Simulation summary

| Compound | Case | Functional | Remark | Result |
|---|---|---|---|---|
| gas-phase dissociation dmae⁺ (rearranged) → (CH3)2NCH2CHO⁺ + H | parent molecule: 2-dimethylaminoethoxyl radical | ωB97M-V//ωB97X-D3(BJ) | not checked against measurements | dissociation energy at 0 K 3.78 eV |
| hexagonal wurtzite AlN containing scandium on 33.3% of cation sites, arranged as whole columns along [0001] | mechanically free, Al32Sc16N48 cell, homogeneous polarity inversion along the layered hexagonal pathway | r2SCAN | - | spontaneous polarization (half the charge switched along c) 111.3 μC/cm² |